First-principles data

zinc-blende HgSe (F-43m), +2.4% biaxial strain in the (001) plane, other dimensions held / DFT-LDA / E_strained − E_unstrained 11.14 meV atom⁻¹ / average in-plane stress (tensile positive) 2.527 GPa